r2SCAN+rVV10 run on CdMoTi₂ (Fm-3m) finished: magnetic moment = 0.00 μ_B/atom
r2SCAN+rVV10 run on NbIrO₂Cl₄ (Cm) finished: magnetic moment = 0.00 μ_B/atom
r2SCAN+rVV10 run on BiYSe (P4/nmm) finished: magnetic moment = 0.00 μ_B/atom
HSE06 run on CuZn2GaS4 (I-4) finished: magnetic moment = 0.00 μ_B/atom
r²SCAN run on Ni₂YbLa₂ (Cmmm) (remark: the magnetic order is undecided) finished: magnetic moment = 0.00 μ_B/atom
PBEsol run on Re₃Zr₃SiP₂ (P-62m) finished: magnetic moment = 0.00 μ_B/atom
HSE06 run on SnPbK₂O₃ (R3m) finished: magnetic moment = 0.00 μ_B/atom
r2SCAN+rVV10 run on CaZn2N2 (P-3m1) finished: magnetic moment = 0.00 μ_B/atom
r2SCAN+rVV10 run on barium telluride (Cmcm) finished: magnetic moment = 0.00 μ_B/atom
r2SCAN+rVV10 run on IST (Immm) finished: magnetic moment = 0.00 μ_B/atom
r²SCAN run on Mo₂BaTl₂O₈ (R-3m) finished: magnetic moment = 0.00 μ_B/atom
HSE06 run on calcium azide (Fddd) finished: magnetic moment = 0.00 μ_B/atom